revPBE gives TiVGe2Si2(100) surface [C2] (6.3 Å thin film) a work function of 4.00 eV.
HSE03 gives Ga3AsN2(010) surface [Cmc21] (8.9 Å thin film) an electron affinity of 3.68 eV.